| compound | system | functional | remark | result |
|---|---|---|---|---|
| reaction (Cp)* → cyclo[CCHCHCHCH]* + H* on Si-terminated ZrSi2(021) (axes c < a < b) | - | optB88-vdW//rev-vdW-DF2 | not checked against measurements | reaction energy (each species adsorbed separately) -0.52 eV |
| amorphous phosphosilicate with a 1:8 phosphorus-to-silicon atom ratio (represented by Si₃₂P₄O₇₄) | reaction P=O + H2O → P(OH)-OH of one molecule with one P=O bond, 3 typical bonds, averaged | PBE0-D3(BJ) on r2SCAN+rVV10 geometries | the same calculation in r2SCAN+rVV10 missed its lab check on reaction energies; the glass is a bond-switching model | reaction energy (from the free gas and the empty glass, negative if favourable) 0.44 eV |
| Cl-covered RuAl(110) (1.0 Cl/nm² on the terrace) | etch step *AlCl2 + *Cl → AlCl3(g) (the Al is an adatom, and takes Cl from the terrace), 1.00 nm² supercell | RPBE//r2SCAN+rVV10 | not checked against measurements; its electronic state is in doubt; r2SCAN+rVV10's magnetism here may be an artefact | reaction energy (to the separated products) 1.23 eV; reaction energy (to the adsorbed products, before desorption) 0.08 eV; desorption energy of the gaseous product 1.15 eV |
| amorphous SiO2 with 4.1 OH per nm² | reaction [C2H3O2]* + HfCp(NMe2)3 → NMe2* + [C2H3O2]Hf(C5H5)(NMe2)2 (HfCp(NMe2)3 = (cyclopentadienyl)tris(dimethylamido)hafnium) at a full inhibitor layer of acetic acid (bound by AcOH + OH* → C2H3O2* + H2O; 3.4 per nm²), 1.45 nm² cell | ωB97M-V//r2SCAN+rVV10 | not checked against measurements; one patch of a glass that a learned potential made; the separated products may be too high; the slab has a lower form | reaction energy (from the separated reactants to the separated products) -0.50 eV |